* α-cristobalite SiO2(101) (Si-H coverage 4.9 nm⁻²), reaction aniline → NHPh* + H* (by N-H scission, opening one of the surface's Si-O bonds), at a gas pressure of 10 Pa, in a 1.63 nm² simulation cell: transition-state theory on r²SCAN+rVV10 (remark: this method missed its lab check on sticking probabilities; the product can fall back, so it assumes a further step that takes 1 s; with estimated vibrations) log10(r_net / s⁻¹) per site at 150 °C, competing reactions neglected -24.9, log10(r_net / s⁻¹) per site at 250 °C, competing reactions neglected -22.8, log10(r_net / s⁻¹) per site at 350 °C, competing reactions neglected -21.3, log10(r_net / s⁻¹) per site at 450 °C, competing reactions neglected -20.2
* non-crystalline Si3N4 with 4.3 surface NH2 and 4.3 surface NH per square nanometer, reaction [C5H7O2]* + Hf(OiPr)4 → OiPr* + [C5H7O2]Hf(OiPr)3 (Hf(OiPr)4 = tetraisopropoxohafnium) at a full inhibitor layer of acetylacetone (enol) (bound by Hacac + NH2* → C5H7O2* + NH3; 3.4 per nm²), at a gas pressure of 10 Pa, in a 1.16 nm² simulation cell: transition-state theory on optB88-vdW//r²SCAN+rVV10 (remark: not checked against measurements; crowded by its periodic images; from a constrained structure, not a true saddle; its edge-sharing tetrahedra may be unusually reactive; one patch of a glass that a learned potential made; the final products' energy is unknown; the slab has a lower form; with estimated vibrations) log10(r_net / s⁻¹) per site at 150 °C, competing reactions neglected -55.2, log10(r_net / s⁻¹) per site at 250 °C, competing reactions neglected -45.3, log10(r_net / s⁻¹) per site at 350 °C, competing reactions neglected -39.1